Simulation summary

With ωB97M-V/SMD//B3LYP-D4, we obtain for the third intermediate in the aqueous cleavage of the Si-O bond of Si(NH2)2(OH)-OSiH3 (a cluster model of silicon oxynitride) by HO2⁻ (keeping its O-O bond) (3 further explicit waters, etchant at 1 mol/L, associative path; at this point: adduct) a Wiberg bond order (WBO) of the silicon–oxygen bond to the leaving group of 0.54, an IAO partial charge of the central Si of 1.75 e and an IAO-derived partial atomic charge on the O being displaced of -1.04 e. Calculations on interstitial Ni in α-Al2O3 in R-3c (net spin 0 μB at charge 0 and 1 μB at charge -1) with HISS (remark: one charge is never the lowest (negative U); from an extrapolated curve; such values missed their lab check) yield a Franck–Condon relaxation energy in charge state -1 after a vertical transition from charge state 0 of 1.77 eV and a dimensionless Huang–Rhys coupling constant S for the defect relaxing in charge state -1 from its charge 0 geometry of 44. Calculations on the gas-phase dissociative electron attachment e⁻ + Nb(tBu)F4 → Nb(tBu)F3 + F⁻ with r2SCAN-D4//ωB97X-D3(BJ) (remark: not checked against measurements) yield a 0 K thermochemical limit for the reaction of 2.25 eV. With PW6B95-D3(BJ)//ωB97X-D3(BJ), we obtain for the gas-phase oxidative addition of Si2H6 to Mo(C6H6)(CO)2 to form Mo(C6H6)(SiH3)2(CO)2 (remark: the same calculation in ωB97M-V missed its lab check on transition metals' reaction enthalpies; the path may end in a higher isomer of the product) a ΔH_rxn at 298 K of -171.5 kJ/mol. Calculations on interstitial H in a non-crystalline In-Ga-Zn mixed oxide (In:Ga:Zn = 2:1:1 by moles of metal) (model 3 (171 atoms/cell), Fermi level at E_C, reservoir ½H2) with r2SCAN (remark: a learned potential made the glass; the activation energy is too high, to judge by measurements) yield a formation energy of the most stable site plus percolation barrier for migration, charge +1 of -0.06 eV. With G0W0@ωB97X-D3(BJ)//ωB97X-D3(BJ), we obtain for gaseous HfCl3(OiPr) (name: trichloro(isopropoxo)hafnium) (remark: not checked against measurements) a BE of occupied level 13 (levels counted from the highest, degeneracies grouped) of 17.1 eV, a BE of occupied level 14 (levels counted from the highest, degeneracies grouped) of 20.1 eV, a BE of occupied level 15 (levels counted from the highest, degeneracies grouped) of 23.1 eV, a BE of occupied level 16 (levels counted from the highest, degeneracies grouped) of 24.5 eV, a BE of occupied level 17 (levels counted from the highest, degeneracies grouped) of 25.0 eV and a BE of occupied level 18 (levels counted from the highest, degeneracies grouped) of 30.9 eV. Calculations on palladium diffusing through bulk copper with r2SCAN (remark: this method missed its lab check) yield an overall diffusion activation energy (migration plus any defect formation) of 2.07 eV. With r2SCAN molecular dynamics, we obtain for the recoil ejection of Si from the surface of 4H-SiC(000-1), with one H on each top C atom (kick along the outward normal to the Si atom, which has 4 Si-C bonds to the surface and lies 1.70 Å below the highest atom, 0.98 nm² cell at 0 K, one trajectory after a recoil of 17.81 eV) a ΔPE at 54.55 fs of 15.03 eV, a ΔPE at 78.99 fs of 14.85 eV and a ΔPE at 111.68 fs of 14.81 eV. Calculations on polar orthorhombic (Pca21) Hf0.5Zr0.5O2 with Tm on 12.5% of the cation sites and compensating vacancies on 3.12% of the O sites (stress-free, one quasi-random Hf14Zr14Tm4O62 cell, lowest unconstrained path found for polarization reversal in 32 formula units) with r2SCAN (remark: not checked against measurements) yield a ΔE_sw (switching barrier) of 36.8 meV per formula unit. With rev-vdW-DF2, we obtain for inward hopping of S at the Si termination of NiSi2(111) (sulfur coverage 2.0 nm⁻², from the most favorable site on the surface to the most favorable one at most 2.58 Å beneath it) (remark: not checked against measurements; the saddle leads to a state with a displaced host atom) an overall energy barrier without zero-point correction of 3.86 eV, a zero-point energy (ZPE) contribution to the activation barrier of 0 eV and an attempt frequency at 300 °C of 2.2e+12 s⁻¹. With r2SCAN+rVV10, we obtain for a C atom (in C3H5O2; bonded to 2 O and C) of reacted EtCOOH (split into C3H5O2 (on Hf) and H (on O)) on pristine (-111) facet of m-HfO2 (adsorbed at a surface density of 0.76 × 10¹⁴ per cm²) (remark: other products may be lower) a shortest C–O bond length of 1.26 angstrom, a distance from C to its farthest bonded O neighbor of 1.28 angstrom, a bond distance R(C–C) of 1.50 angstrom and a height above the topmost non-hydrogen atom of the adsorbate-free surface of 1.3 angstrom. Calculations on the (110) surface of CaO in Fm-3m (15.2 Å slab, with a stepped cut in a cell of 4.79 × 6.78 Å, for the outermost Ca atom) with r2SCAN yield a Bader charge of 1.53 e and a d_min(Ca-O) of 2.245 angstrom.